When Pt₄YSrSi₄ in P4mm is calculated with r²SCAN (remark: metallic, and in good metals electrons carry most of the heat), the K/μ is 3.17, the longitudinal elastic wave velocity (vl) is 4.49 km s⁻¹, the transverse sound velocity is 2.12 km s⁻¹, the Debye sound velocity vD is 2.38 km s⁻¹, the Debye temperature is 272 K and the κph,min is 0.71 W m-1 K-1.

When OsTlCsO₄ in I4̄ is calculated with r2SCAN+rVV10 shifted to the HSE06 gap, the calculated absorption edge offset above Eg is 0.01 eV, the direct absorption onset at α = 10 μm⁻¹ is 3.23 eV, the linear absorption coefficient (direct transitions, 589 nm) is 0.00 per μm and the photovoltaic efficiency limit of a 0.5 μm film from direct optical transitions is 9.6 %.

When Bi₄Ni₄Zr₃ in I4̄2m is calculated with HSE06, the calculated minimum direct band gap is 1.27 eV, the calculated band-gap energy (incl. SOC) is 0.58 eV and the calculated smallest direct gap including spin–orbit coupling (SOC) is 1.12 eV.

We ran r2SCAN+U on Rb2Np3RuO12 in P-1 and found that its electric field gradient Vzz at Rb is 0.31 ×10²¹ V/m², its ηQ(Rb) is 0.30, its magnitude of e²qQ/h at the Rb site is 1.00 MHz, its highest NQR transition frequency for Rb is 0.507 MHz, its electric field gradient Vzz at Ru is 8.14 ×10²¹ V/m² and its ηQ(Ru) is 0.19.

We ran r²SCAN on GaZr₃CN in P3̄m1 and found that its imaginary part of the dielectric constant due to interband transitions at 0.5 eV is 57, its imaginary part of the dielectric constant due to interband transitions at 0.75 eV is 41, its imaginary part of the dielectric constant due to interband transitions at 1 eV is 36, its imaginary part of the dielectric constant due to interband transitions at 1.25 eV is 26, its imaginary part of the dielectric constant due to interband transitions at 1.5 eV is 24 and its imaginary part of the dielectric constant due to interband transitions at 2 eV is 19.

We ran HSE06 on RhSc₃Si₃ in Pnma and found that its calculated band gap Eg is 0.00 eV.

We ran r²SCAN on In₄AuRh₂ in R3̄m and found that its real part of the relative permittivity at 633 nm is -7.1 and its dielectric loss factor ε″ at 633 nm wavelength is 16.

When Ga₅Y₄Ge₂ in P2/m is calculated with r²SCAN, the real part of the relative permittivity at 633 nm is 1.2 and the dielectric loss factor ε″ at 633 nm wavelength is 17.

We ran r²SCAN on Cu₃AgS₂ in Ibam and found that its G-modulus is 6.2 GPa, its Young's modulus of elasticity is 17.8 GPa, its Poisson's ratio (μ) is 0.45, its ρ_calc is 5.28 g/cm3, its B is 49.3 GPa and its universal anisotropy index A^U is 1.8.

When Pt₆NiCo in P4/mmm is calculated with r²SCAN, the N(EF) including spin-orbit coupling is 1.12 per eV per atom and the cohesive energy Ec including the spin-orbit interaction is 5.11 eV/atom.

We ran r²SCAN on ZrHf₂N₂ in R3̄m and found that its bare conduction-electron plasma energy Ep is 3.49 eV, its lowest principal unscreened plasma frequency is 3.05 eV, its lowest plasmon excitation energy is 9.72 eV, its plasmonic FOM (−Re ε/Im ε) at 633 nm is 0.24, its total solar absorptance of an opaque surface is 43 % and its T_vis of a 10 nm film is 31 %.

We ran r²SCAN on RbSi in P-43n and found that its first-neighbor distance r(Si–Si) is 2.41 Å and its shortest Rb–Si bond length is 3.46 Å.